KCrN2 (R32), double counting: following, bands: r2scan, kelvin: 600 by r²SCAN+DMFT at 600 K -> magnetic-ion contribution to the states at the poorer edge of the DMFT gap (0 if there is no gap or a wide band sets it) 0.00 %
ScIn3S6 (I-4m2) by r²SCAN+rVV10 -> formation energy -1.12 eV per atom
BaHgSnTe4 (Ama2), non-spin-polarized by r²SCAN+rVV10 -> theoretical Eg^dir 0.73 eV
CrRu3Ga2 (P-3m1), double counting: fixed, kelvin: 600 by PBEsol+DMFT at 600 K with a fixed double counting, paramagnetic -> DMFT-calculated electronic gap of the paramagnet 0.0 eV, local magnetic moment at long times in dynamical mean-field theory 2.30 μ_B, instantaneous local moment from dynamical mean-field theory 2.81 μ_B